antiperovskite Ti3InN: theory against experiment

Lattice constant a. Calculations give 4.187 Å with r2SCAN, 4.201 Å with PBE and 4.15 Å with PBEsol. Experiment gives 4.19 Å (perovskite).

Density. Calculations give 6.13 g/cm³ with r2SCAN, 6.11 g/cm³ with PBE, 6.18 g/cm³ with r²SCAN+rVV10 and 6.33 g/cm³ with PBEsol. Measurements give 6.15 g/cm³ (cubic, X-ray density).